{"formula": "V2IrC", "sg": "R3m, no. 160", "xc": "PBEsol", "elastic stiffness constant C13 [GPa]": 183.8, "elastic stiffness constant C33 [GPa]": 569.0, "elastic stiffness constant C44 [GPa]": 138.2, "ν (Hill average)": 0.277, "longitudinal sound speed in the polycrystalline material [km s⁻¹]": 6.657, "shear sound speed (polycrystalline) [km s⁻¹]": 3.695}